DFT results

TiWInC (P63mc)
functional: hybrid DFT (HSE06)
softest optical mode frequency at q = 0 (negative if unstable): 62.49 cm-1

rock-salt LuBi (Fm-3m), -1.5% uniaxial strain along [001]
functional: PET-OMAD-S (machine-learned potential)
softest optical mode frequency at q = 0 (negative if unstable): 94.24 cm-1

Hf4N3 (C2/m)
functional: PET-MAD-S 1.6 (machine-learned potential)
softest optical mode frequency at q = 0 (negative if unstable): 110.9 cm-1

ScPt5Sb (No. 123)
functional: hybrid DFT (HSE06)
softest optical mode frequency at q = 0 (negative if unstable): 85.53 cm-1

Ti2Mo5 (No. 166)
functional: EAM (force field)
softest optical mode frequency at q = 0 (negative if unstable): 152.9 cm-1

Zr5Si2C3 (No. 166)
functional: PET-MAD-S 1.6 (machine-learned potential)
softest optical mode frequency at q = 0 (negative if unstable): 71.10 cm-1

Ga2Si2S5O (No. 8)
functional: DFT-PBEsol
softest optical mode frequency at q = 0 (negative if unstable): 67.20 cm-1

C5H10N2NiO8 (No. 2)
functional: r²SCAN+rVV10
softest optical mode frequency at q = 0 (negative if unstable): 37.72 cm-1

Sc6MnGeN (No. 216)
functional: PET-OMat-S (machine-learned potential)
softest optical mode frequency at q = 0 (negative if unstable): -105.7 cm-1

Cu2HgSiSSe3 (No. 8)
functional: PET-MAD-S 1.6 (machine-learned potential)
softest optical mode frequency at q = 0 (negative if unstable): 35.79 cm-1

Ru2Co5Ni (No. 139)
functional: PET-OMat-S (machine-learned potential)
softest optical mode frequency at q = 0 (negative if unstable): 86.15 cm-1

Sr2Ag2TiSe5 (C2/m)
functional: SevenNet-l3i5 (machine-learned potential)
softest optical mode frequency at q = 0 (negative if unstable): -95.51 cm-1

Al2In6P2Sb5As (No. 8)
functional: PET-OMAD-S (machine-learned potential)
softest optical mode frequency at q = 0 (negative if unstable): 32.50 cm-1

CsIO3 (R3m)
functional: PET-OMat-S (machine-learned potential)
softest optical mode frequency at q = 0 (negative if unstable): 65.87 cm-1

MgSc2Rh (No. 123)
functional: vdW-DF3-opt2
softest optical mode frequency at q = 0 (negative if unstable): 127.7 cm-1

Sc4AsSe3 (No. 139)
functional: DFT-PBEsol
softest optical mode frequency at q = 0 (negative if unstable): 84.10 cm-1

W3MoCu2Ru10 (No. 123)
functional: PET-OMat-S (machine-learned potential)
softest optical mode frequency at q = 0 (negative if unstable): 68.24 cm-1

Y2Ni3RhB4C2 (No. 21)
functional: MACE-MPA-0 (machine-learned potential)
softest optical mode frequency at q = 0 (negative if unstable): 88.58 cm-1

LaCoPb2 (No. 63)
functional: PET-OMat-S (machine-learned potential)
softest optical mode frequency at q = 0 (negative if unstable): -34.79 cm-1

CuSbTe3 (No. 36)
functional: DFT-PBEsol
softest optical mode frequency at q = 0 (negative if unstable): 14.73 cm-1

CaNi3SiGe3O12 (No. 148)
functional: PET-OMat-S (machine-learned potential)
softest optical mode frequency at q = 0 (negative if unstable): 118.3 cm-1

SrCuSi2 (No. 63)
functional: SevenNet-0 (machine-learned potential)
softest optical mode frequency at q = 0 (negative if unstable): 25.39 cm-1

Sc2Co2Zn (No. 71)
functional: PET-OMat-S (machine-learned potential)
softest optical mode frequency at q = 0 (negative if unstable): 130.9 cm-1

Ba2Zn2PSbO (No. 8)
functional: SevenNet-0+D3(BJ) (machine-learned potential)
remark: doubtful: it relaxed to a cell whose proportions differ from the given one's by over 8%
softest optical mode frequency at q = 0 (negative if unstable): 38.70 cm-1

MnFe2 (No. 69)
functional: MEAM (force field)
softest optical mode frequency at q = 0 (negative if unstable): 102.2 cm-1

Zn3SeTe2 (No. 9)
functional: PET-MAD-S 1.6 (machine-learned potential)
softest optical mode frequency at q = 0 (negative if unstable): 48.00 cm-1

Pt2Al3 (No. 164)
functional: PET-OMat-S (machine-learned potential)
softest optical mode frequency at q = 0 (negative if unstable): 105.3 cm-1

KCd2F5 (No. 71)
functional: PET-MAD-S 1.6 (machine-learned potential)
softest optical mode frequency at q = 0 (negative if unstable): 57.83 cm-1

Mg4Sn2S3Se3 (No. 8)
functional: DFT-PBEsol
softest optical mode frequency at q = 0 (negative if unstable): 68.80 cm-1

C15 ZrCo2 (No. 227)
functional: hybrid DFT (HSE06)
softest optical mode frequency at q = 0 (negative if unstable): 88.90 cm-1

Ni5Al7 (No. 38)
functional: MACE-MPA-0 (machine-learned potential)
softest optical mode frequency at q = 0 (negative if unstable): 76.67 cm-1

MnRhPdGa (No. 216)
functional: DFT-PBEsol
softest optical mode frequency at q = 0 (negative if unstable): 155.1 cm-1